Calculated properties

Calculations on Al4SiC4 in P63mc (element: C) with r2SCAN, with a core hole yield an average C 1s core-electron binding energy (CEBE) in the core-hole approach of 281.55 eV and a ΔE_B of C 1s (max − min over sites) of 1.92 eV.